Calculated properties

| Crystal | Symmetry | Case | Functional | Remark | Result |
|---|---|---|---|---|---|
| KLiBaCaH6 | F-43m | (111) surface | r2SCAN | may be polar | γ_surf 0.53 J m⁻² |
| ScPSe | Pnma | - | r2SCAN | - | surface energy weighted by Wulff facet area fractions 0.32 J m⁻²; surface area fraction of the dominant form on the equilibrium crystal shape 65 %; flatness of the minimum-surface-energy crystal shape 4.2; elongation of the equilibrium crystal shape 1.02; Wulff crystal sphericity 0.65; E_form (5 nm NP) -1.343 eV/atom |
| PdPbSn | Cmce | (201) surface | r2SCAN | - | workfunction 4.19 eV |
| CaBe5N4 | I-4 | - | r2SCAN | - | net magnetization 0.00 μB/atom |